Computed values

* ScIrGa2 (Cmcm): DFT-r2SCAN DOS(E_F) 0.55 per eV per atom